Computed values

KBa4Bi3 (P6322), temperature: 300 by Boltzmann equation in PET-MAD, on a structure that the potential relaxed and DFT didn't => coherence fraction κC/κL at 300 K (MLIP, BTE) 19 %, 4-phonon scattering normalised by total scattering for heat-transporting modes at 300 K (phonon Boltzmann equation, MLFF) 11 %, MLIP-BTE mean free path Λ50 at 50% thermal conductivity accumulation at 300 K 23.5 nm
KCaF3 (Cmcm), temperature: 300 by Boltzmann equation in PET-MAD, on a structure that the potential relaxed and DFT didn't => coherence fraction κC/κL at 300 K (MLIP, BTE) 14 %, 4-phonon scattering normalised by total scattering for heat-transporting modes at 300 K (phonon Boltzmann equation, MLFF) 18 %, MLIP-BTE mean free path Λ50 at 50% thermal conductivity accumulation at 300 K 3.8 nm
Cd2CaP2 (P-3m1, No. 164), temperature: 300 by Boltzmann equation in PET-MAD, on a structure that the potential relaxed and DFT didn't => coherence fraction κC/κL at 300 K (MLIP, BTE) 2 %, 4-phonon scattering normalised by total scattering for heat-transporting modes at 300 K (phonon Boltzmann equation, MLFF) 10 %, MLIP-BTE mean free path Λ50 at 50% thermal conductivity accumulation at 300 K 43.7 nm
Li5PS4Br2 (P1, No. 1), temperature: 300 by Boltzmann equation in PET-MAD, on a structure that the potential relaxed and DFT didn't => coherence fraction κC/κL at 300 K (MLIP, BTE) 14 %, 4-phonon scattering normalised by total scattering for heat-transporting modes at 300 K (phonon Boltzmann equation, MLFF) 15 %, MLIP-BTE mean free path Λ50 at 50% thermal conductivity accumulation at 300 K 23.1 nm
M'-lutetium tantalate (P2/c, No. 13), temperature: 300 by Boltzmann equation in PET-MAD, on a structure that the potential relaxed and DFT didn't => coherence fraction κC/κL at 300 K (MLIP, BTE) 6 %, 4-phonon scattering normalised by total scattering for heat-transporting modes at 300 K (phonon Boltzmann equation, MLFF) 4 %, MLIP-BTE mean free path Λ50 at 50% thermal conductivity accumulation at 300 K 18.7 nm
Cs2Se (Pnma), temperature: 300 by Boltzmann equation in PET-MAD, on a structure that the potential relaxed and DFT didn't => coherence fraction κC/κL at 300 K (MLIP, BTE) 30 %, 4-phonon scattering normalised by total scattering for heat-transporting modes at 300 K (phonon Boltzmann equation, MLFF) 21 %, MLIP-BTE mean free path Λ50 at 50% thermal conductivity accumulation at 300 K 3.6 nm
WSiO4 (C2/m, No. 12), temperature: 300 by Boltzmann equation in PET-MAD, on a structure that the potential relaxed and DFT didn't => coherence fraction κC/κL at 300 K (MLIP, BTE) 1 %, 4-phonon scattering normalised by total scattering for heat-transporting modes at 300 K (phonon Boltzmann equation, MLFF) 2 %, MLIP-BTE mean free path Λ50 at 50% thermal conductivity accumulation at 300 K 150.1 nm
LiRbTe (P4/nmm, No. 129), temperature: 300 by Boltzmann equation in PET-MAD, on a structure that the potential relaxed and DFT didn't => coherence fraction κC/κL at 300 K (MLIP, BTE) 4 %, 4-phonon scattering normalised by total scattering for heat-transporting modes at 300 K (phonon Boltzmann equation, MLFF) 21 %, MLIP-BTE mean free path Λ50 at 50% thermal conductivity accumulation at 300 K 15.6 nm
Sr3BiN (Pm-3m), temperature: 300 by Boltzmann equation in PET-MAD, on a structure that the potential relaxed and DFT didn't => coherence fraction κC/κL at 300 K (MLIP, BTE) 7 %, 4-phonon scattering normalised by total scattering for heat-transporting modes at 300 K (phonon Boltzmann equation, MLFF) 12 %, MLIP-BTE mean free path Λ50 at 50% thermal conductivity accumulation at 300 K 7.3 nm
MoZnBa2O6 (Fm-3m, No. 225), temperature: 300 by Boltzmann equation in PET-MAD, on a structure that the potential relaxed and DFT didn't => coherence fraction κC/κL at 300 K (MLIP, BTE) 8 %, 4-phonon scattering normalised by total scattering for heat-transporting modes at 300 K (phonon Boltzmann equation, MLFF) 11 %, MLIP-BTE mean free path Λ50 at 50% thermal conductivity accumulation at 300 K 9.9 nm
YPb2SbO6 (C2/c, No. 15), temperature: 300 by Boltzmann equation in PET-OMat, on a structure that the potential relaxed and DFT didn't => coherence fraction κC/κL at 300 K (MLIP, BTE) 46 %, 4-phonon scattering normalised by total scattering for heat-transporting modes at 300 K (phonon Boltzmann equation, MLFF) 14 %, MLIP-BTE mean free path Λ50 at 50% thermal conductivity accumulation at 300 K 1.5 nm
aluminum tantalate (C2/m, No. 12), temperature: 300 by Boltzmann equation in PET-MAD, on a structure that the potential relaxed and DFT didn't => coherence fraction κC/κL at 300 K (MLIP, BTE) 2 %, 4-phonon scattering normalised by total scattering for heat-transporting modes at 300 K (phonon Boltzmann equation, MLFF) 3 %, MLIP-BTE mean free path Λ50 at 50% thermal conductivity accumulation at 300 K 72.3 nm
BiBaRb (Pnma, No. 62), temperature: 300 by Boltzmann equation in PET-MAD, on a structure that the potential relaxed and DFT didn't => coherence fraction κC/κL at 300 K (MLIP, BTE) 10 %, 4-phonon scattering normalised by total scattering for heat-transporting modes at 300 K (phonon Boltzmann equation, MLFF) 14 %, MLIP-BTE mean free path Λ50 at 50% thermal conductivity accumulation at 300 K 12.8 nm
Zn3Rb2S4 (C222, No. 21), temperature: 300 by Boltzmann equation in PET-MAD, on a structure that the potential relaxed and DFT didn't => coherence fraction κC/κL at 300 K (MLIP, BTE) 12 %, 4-phonon scattering normalised by total scattering for heat-transporting modes at 300 K (phonon Boltzmann equation, MLFF) 15 %, MLIP-BTE mean free path Λ50 at 50% thermal conductivity accumulation at 300 K 10.7 nm
magnesium orthotitanate (R3m, No. 160), temperature: 300 by Boltzmann equation in PET-MAD, on a structure that the potential relaxed and DFT didn't => coherence fraction κC/κL at 300 K (MLIP, BTE) 3 %, 4-phonon scattering normalised by total scattering for heat-transporting modes at 300 K (phonon Boltzmann equation, MLFF) 3 %, MLIP-BTE mean free path Λ50 at 50% thermal conductivity accumulation at 300 K 62.2 nm
UTm2SrO7 (Cmcm, No. 63), temperature: 300 by Boltzmann equation in PET-OMat, on a structure that the potential relaxed and DFT didn't => coherence fraction κC/κL at 300 K (MLIP, BTE) 27 %, 4-phonon scattering normalised by total scattering for heat-transporting modes at 300 K (phonon Boltzmann equation, MLFF) 14 %, MLIP-BTE mean free path Λ50 at 50% thermal conductivity accumulation at 300 K 7.7 nm